Simulation summary

formula	case	method	remark	result
heavily silicon-doped BAs (F-43m, 1.1×10²¹ dopant atoms/cm³ on 3.12% of the boron sites)	without spin-orbit coupling, periodic arrangement of neutral dopant atoms, undoped bulk r2SCAN cell dimensions	r2SCAN meta-GGA	not checked against measurements	E_F relative to the CB edge (undoped host, equal number of excess electrons, jellium countercharge) 0.301 eV
In2O3 (Ia-3) with Se on 3.12% of the In sites (9.5×10²⁰ cm⁻³)	periodic array of neutral dopants, site beside 6 O, at the undoped r2SCAN lattice, site symmetry 1, no spin-orbit coupling	LAK on r2SCAN geometries	not checked against measurements; another form is close in energy, and other methods may prefer it	E_F relative to the CB edge (undoped host, equal number of excess electrons, jellium countercharge) 1.174 eV
Si3Ge (space group P-4m2) in which Sb replaces 1.04% of the Si atoms (3.8×10²⁰ cm⁻³)	ordered alloy host, neutral periodic dopants, site surrounded by 2 Si and 2 Ge, undoped r2SCAN lattice kept, Wyckoff site symmetry mm2, no SOC	LAK on r2SCAN geometries	not checked against measurements; another form is close in energy, and other methods may prefer it; the sampled k-points may miss some valleys	E_F relative to the CB edge (undoped host, equal number of excess electrons, jellium countercharge) 0.266 eV
cubic BN (F-43m) with Sn at 3.12% of the B positions and a dopant density of 2.7 × 10²¹ /cm³	without spin-orbit coupling, periodic arrangement of neutral dopant atoms, undoped bulk r2SCAN cell dimensions	LAK on r2SCAN geometries	not checked against measurements	Fermi level position above the CBM 0.663 eV
R-3c α-Ga2O3 with 1.56% Sn_Ga (Sn concentration 6.5×10²⁰ cm⁻³)	without spin-orbit coupling, periodic arrangement of neutral dopant atoms, undoped bulk r2SCAN cell dimensions	r2SCAN meta-GGA	not checked against measurements	E_F relative to the CB edge (undoped host, equal number of excess electrons, jellium countercharge) 0.885 eV
MgZnO2 (Pmc21) with W on 3.12% of the Mg sites (6.6×10²⁰ cm⁻³)	ordered alloy, periodic array of neutral dopants, at the undoped r2SCAN lattice, site symmetry m, no spin-orbit coupling	LAK on r2SCAN geometries	not checked against measurements; another form is close in energy, and other methods may prefer it	Fermi level position above the CBM 0.641 eV